Simulation summary

Crystal & Symmetry & System & Functional & Remark & Result \\
\hline
N_Te in free-standing monolayer GaTe & - & - & r2SCAN+rVV10 & not checked against measurements & formation energy when neutral (from N2 gas and solid Te) 1.87 eV \\
cuprite (Cu$_2$O) & - & calcium at the copper position (Ca$_{Cu}$) & r²SCAN & - & Bader charge of the Ca atom (defect charge +1) 1.53 e \\
O(2×2)/Ru(0001) surface with hcp-site O at 1/4 ML coverage & - & surface Ru atom (bonded to H and 9 Ru, and to C of the adsorbate; 1.2 Å below the adsorbate-free surface's top heavy atom) beside intact adsorbed Ru(EtCp)2, 0.99 nm⁻² coverage & r2SCAN+rVV10 & - & bond length Ru-H 1.96 Å; shortest bond length Ru-Ru 2.58 Å; longest bond length Ru-Ru 2.72 Å; bond length Ru-C (to the adsorbate) 2.34 Å \\
initially clean a-InGaZnO$_4$ after O → 2 F exchange at 7.7 O sites per nm² & - & reaction O(surface) + 2 HF(g) → 2 F(surface) + H2O(g), 1.16 nm² surface cell & RPBE//r2SCAN+rVV10 & not checked against measurements; a rebuilt layer, which a real surface needn't reach; one patch of a glass that a learned potential made & mean reaction energy (from zero up to this coverage) -1.16 eV; mean reaction energy (from 6.0 per nm² up to this coverage) -0.99 eV \\
near-interfacial V_O in an amorphous Al$_2$O$_3$/InGa$_3$Zn$_2$O$_8$ bilayer, both layers amorphous & - & 1.1 Å into the amorphous InGa3Zn2O8 from interface 1, total charge +2, reaction: H in the O vacancy + H on a nearby anion → the vacancy + H2 & r²SCAN & one path at one site in one model; not checked against measurements & reverse barrier 0.64 eV \\
Mo(110) with 0.9×10¹⁴ cm⁻² F adsorbed on the terrace & - & etch step *Mo + *F → MoF(g) (the Mo is an adatom, and takes F from the terrace), 1.12 nm² surface cell & r2SCAN+rVV10 & - & zero-point correction to the activation barrier -0.01 eV \\
bare Rh(111) slab & - & O atom (bonded to H and C, and to Rh of the surface; donating an H bond to O) of intact adsorbed hexafluoroacetylacetone (enol), 1.01 nm⁻² coverage & RPBE ΔSCF on r2SCAN+rVV10 geometries & not checked against measurements & core-level O 1s binding-energy shift (relative to O bonded to H and C in gaseous Hhfac, after adding the adsorbate-free surface's work function) -2.96 eV \\
AlN(10$\bar{1}$0) with NH$_2$ and H coadsorbed one per site on all first-layer Al and N atoms respectively & - & band of the C-H stretch of CH3 bonded to N (the highest in wavenumber of 3 such; one mode per cell) at the reacting site after the step N-H* + Hf(NEtMe)4 → N-Hf(NEtMe)3* + HNEtMe, cell area 0.9 nm² & GGA-PBEsol & not checked against measurements; the product may have lower forms & infrared intensity (per cell, field normal to the surface) 1.2 km/mol \\
zinc-blende Si$_{0.5}$Ge$_{0.5}$ & - & silicon–germanium divacancy (v$_{Si}$–v$_{Ge}$), an ordered alloy, charge -2, spin 1, about Cs symmetry, nucleus: Ge with 3 Si at 2.41 to 2.44 Å, 3.41 Å from the atom with the most spin & r2SCAN on HSE06 geometries & - & net spin on the atom (in its Voronoi cell) 0.236 electrons \\
dissociation of [VO$_2$(OH)$_2$]⁻ into [VO$_3$(OH)]²⁻ and H⁺ in water & - & - & PBE0-D3(BJ)/SMD//B3LYP-D4 with no outer waters and a literature proton hydration energy & the same calculation in ωB97M-V/SMD missed its lab check; the method's mean absolute error on like measurements is 4.1 log units & pKa at 25 °C 16.6 \\
bare Pt(111) & - & ordered monolayer of the thiol C12H26S (R-SH → RS* + ½ H2, R = dodecyl), 3.75 molecules per nm², 1 per cell & optB88-vdW on rev-vdW-DF2 geometries & this kind of calculation missed its lab check; such changes were mostly too negative; noisy by about 0.05 eV & change in work function on coating -2.07 eV \\
gas-phase reaction Pt(MeCp)Me3 + HF → PtMe3F + MeCpH & - & - & transition-state theory on ωB97M(2)//PBE0-D3(BJ) & not checked against measurements; the saddle lies below the separated products; the barrier from the reactants' complex may be much higher & log10 of the rate per molecule in s⁻¹ under 100 Pa of the co-reactant (200 °C) -7.6; log10 of the rate per molecule in s⁻¹ under 100 Pa of the co-reactant (300 °C) -4.7; log10 of the rate per molecule in s⁻¹ under 100 Pa of the co-reactant (400 °C) -3.4 \\
amorphous indium gallium zinc oxide with an atomic ratio of In:Ga:Zn = 3:1:2 & - & In atom (bonded to 6 O at 2.09 to 2.31 Å), melt-quench model no. 1, without defects & r2SCAN with semicore states & such values missed their lab check, which had only other elements; a learned potential made the glass & quadrupole coupling C_Q of ¹¹⁵In 231 MHz \\
monoclinic ZrO2 & P21/c & interstitial O, charge -1, spin 1/2, about C1 symmetry, nucleus: O with 3 Zr at 2.05 to 2.16 Å, 2.52 Å from the atom with the most spin & PBEsol on HSE06 geometries & this charge is never the stable one; the sign means little, as η is near 1 & quadrupole coupling eQVzz/h of ¹⁷O 0.63 MHz \\
CH$_3$NCH(ads) → CH$_2$NCH(ads) + H(ads) on Si-terminated NiSi$_2$(111) & - & - & r2SCAN+rVV10//rev-vdW-DF2 & not checked against measurements; the surface itself rearranges & reaction energy (each species adsorbed separately) 0.25 eV \\
paratellurite (TeO$_2$) & - & copper interstitial (Cu$_{i}$), using elemental reference phases for the atomic chemical potentials & rev-vdW-DF2 with HSE06 band edges & a lower state may be missing; not checked against measurements & formation energy with Fermi level in mid gap 1.21 eV; most stable charge with Fermi level in mid gap 1 e \\